{"compound": "tetragonal CuO", "space_group": "No. 131", "method": "r2SCAN+U", "formation energy [eV/atom]": -0.8, "expt.": "CuO (monoclinic, C2/c): formation enthalpy -155.2 kJ/mol (298 K)"}
{"compound": "monoclinic CaCoCrVSe6", "space_group": "No. 8", "method": "DFT (r2SCAN)", "V/N [Å³/atom]": 23}
{"compound": "CaFeIn", "space_group": "Imma", "method": "DFT (r2SCAN)", "remark": "the magnetic order is undecided", "largest atom-resolved magnetic moment [Bohr magnetons]": 2.88, "μ_0M_s [T]": 0.43, "unsigned degree of spin polarisation at EF [%]": 24, "energy gain of the FM state over the most stable alternative spin configuration [meV per magnetic atom]": 0.0}
{"compound": "rhombohedral Rh7IrAl8", "space_group": "No. 160", "method": "derived from r2SCAN and from the RPA on formation and cohesion (on r2SCAN's orbitals)", "heat released on formation per unit volume in the random phase approximation [kJ/cm³]": 9.73}
{"compound": "monoclinic Bi2Fe2O5(OH)2", "space_group": "No. 9", "method": "r2SCANh", "largest atom-resolved magnetic moment [Bohr magnetons]": 3.93, "μ_0M_s [T]": 0.00, "energy gain of the FM state over the most stable alternative spin configuration [meV per magnetic atom]": -113}
{"compound": "HfCoP", "space_group": "Pnma", "method": "DFT (r2SCAN)", "density [g/cm3]": 11.10, "energy relative to competing phases [meV atom⁻¹]": -91, "E_coh per atom [eV/atom]": 5.92, "D(EF) [per eV per atom]": 0.10}
{"compound": "tetragonal Nb2Si", "space_group": "No. 140", "method": "DFT (r2SCAN)", "formation energy [eV/atom]": -0.6}
{"compound": "orthorhombic TaMn6Pd(031) surface", "space_group": "No. 38", "method": "DFT (r2SCAN)", "surface energy σ [J m⁻²]": 1.9}
{"compound": "Y2Mn3Ru3Al2B2", "space_group": "Cm", "method": "DFT (r2SCAN)", "modulus of elasticity in shear [GPa]": 61, "Young's modulus E [GPa]": 155}
{"compound": "tetragonal ScAsO4(001) surface", "space_group": "No. 88", "method": "DFT (r2SCAN)", "ionisation energy [eV]": 8.1}
{"compound": "tetragonal NiPd5Te", "space_group": "No. 123", "method": "DFT (r2SCAN)", "density [g/cm3]": 10.36, "energy relative to competing phases [meV atom⁻¹]": 51, "E_coh per atom [eV/atom]": 4.05, "D(EF) [per eV per atom]": 0.37}
{"compound": "tetragonal GeTc2O6", "space_group": "No. 136", "method": "hybrid DFT (HSE06)", "formation energy [eV/atom]": -1.6}
{"compound": "monoclinic Cs3Bi2Cu3S6", "space_group": "No. 12", "method": "DFT (r2SCAN)", "formation energy [eV/atom]": -0.7}
{"compound": "monoclinic V2GeAs", "space_group": "No. 11", "method": "DFT (r2SCAN)", "V/N [Å³/atom]": 16}
{"compound": "tetragonal BiCu4O4", "space_group": "No. 129", "method": "r2SCAN+rVV10", "V/N [Å³/atom]": 14}
{"compound": "tetragonal NaMnRuF6", "space_group": "No. 102", "method": "r2SCANh", "computed direct band gap [eV]": 2.18, "density [g/cm3]": 4.18}
{"compound": "orthorhombic Fe4OTe5", "space_group": "No. 26", "method": "DFT (r2SCAN)", "magnetic moment per atom [μB per atom]": 0.0}
{"compound": "orthorhombic MoMnSi", "space_group": "No. 62", "method": "DFT (r2SCAN)", "formation energy [eV/atom]": -0.4}
{"compound": "orthorhombic Sr3Bi2O", "space_group": "No. 63", "method": "r2SCAN+rVV10", "magnetic moment per atom [μB per atom]": 0.0}
{"compound": "LaTaCuSi", "space_group": "P4/nmm", "method": "DFT (r2SCAN)", "remark": "the magnetic order is undecided", "largest atom-resolved magnetic moment [Bohr magnetons]": 0.20, "μ_0M_s [T]": 0.00, "unsigned degree of spin polarisation at EF [%]": 0.00, "energy gain of the FM state over the most stable alternative spin configuration [meV per magnetic atom]": -1}
{"compound": "rhombohedral CaCo3Fe8O16", "space_group": "No. 160", "method": "r2SCAN+U", "largest atom-resolved magnetic moment [Bohr magnetons]": 4.01, "μ_0M_s [T]": 1.16, "energy gain of the FM state over the most stable alternative spin configuration [meV per magnetic atom]": -69}
{"compound": "hexagonal Mg2HfCrC2N2", "space_group": "No. 194", "method": "DFT (r2SCAN)", "largest atom-resolved magnetic moment [Bohr magnetons]": 1.27, "energy gain of the FM state over the most stable alternative spin configuration [meV per magnetic atom]": -152.5}
{"compound": "Ti3MoMn6Al2", "space_group": "P3m1", "system": "(10-10) surface", "method": "DFT (r2SCAN)", "surface energy σ [J m⁻²]": 2.1}
{"compound": "hexagonal Cu5MnRh6O13", "space_group": "No. 187", "method": "r2SCAN+U", "density [g/cm3]": 6.85, "energy relative to competing phases [meV atom⁻¹]": 26}
{"compound": "tetragonal NiMnTi2N4", "space_group": "No. 123", "method": "DFT (r2SCAN)", "formation energy [eV/atom]": -1.1}
{"compound": "VCr3Ni3", "space_group": "P21/m", "method": "DFT (r2SCAN)", "density [g/cm3]": 7.69, "energy relative to competing phases [meV atom⁻¹]": 91, "E_coh per atom [eV/atom]": 4.19, "D(EF) [per eV per atom]": 0.48}
{"compound": "Ca2La3Ge5", "space_group": "Cmcm", "method": "DFT (r2SCAN)", "density [g/cm3]": 5.44, "energy relative to competing phases [meV atom⁻¹]": 44, "E_coh per atom [eV/atom]": 4.38, "D(EF) [per eV per atom]": 0.49}
{"compound": "tetragonal Sc3Co4Pd2In3", "space_group": "No. 139", "system": "double counting: fixed, bands: r2scan, kelvin: 600", "method": "r2SCAN+DMFT at 600 K with a fixed double counting, paramagnetic", "DMFT spectral gap in the paramagnetic state [eV]": 0.0, "largest long-lived local moment of the paramagnet along a single axis from dynamical mean-field theory [Bohr magnetons]": 0.50, "largest equal-time local moment along one axis in DMFT [Bohr magnetons]": 1.46}
{"compound": "NaRuSiO5", "space_group": "C2/c", "method": "DFT (r2SCAN)", "K0 [GPa]": 115}
{"compound": "NaTi2Se3", "space_group": "P63/mmc", "system": "(0001) surface", "method": "DFT (r2SCAN)", "workfunction [eV]": 1.4}
{"compound": "monoclinic Ca5VP4", "space_group": "No. 11", "method": "DFT (r2SCAN)", "largest atom-resolved magnetic moment [Bohr magnetons]": 2.24, "μ_0M_s [T]": 0.00, "energy gain of the FM state over the most stable alternative spin configuration [meV per magnetic atom]": -22}
{"compound": "delafossite LaCuO2", "method": "r2SCAN+U+rVV10", "formation energy [eV/atom]": -2.5}